Calculated properties

Sn(NMe2)4 adsorbed on α-cristobalite SiO2(101) with 2.4 OSiMe3 and 2.4 OH per nm², coverage 0.61 per nm², reacted: split into SnC4H12N2 (unbound), C2H6N (on Si) and C3H9N (with CH3 from the surface, unbound), 2 Sn-N bonds opened by ωB97M-V//r2SCAN+rVV10 (remark: not checked against measurements; one of several forms of this termination; other products may be lower) → reactive chemisorption energy, gas-phase reference (negative = exothermic) -1.60 eV
adsorbed HCOOH on unpassivated Si(100) with a p(2×2) buckled-dimer reconstruction, coverage 0.85 per nm², reacted: split into CHO2 (on Si) and H (on Si), 1 O-H bond opened by ωB97M-V//r2SCAN+rVV10 (remark: the same calculation in r2SCAN+rVV10 missed its lab check; other products may be lower) → reactive chemisorption energy, gas-phase reference (negative = exothermic) -2.82 eV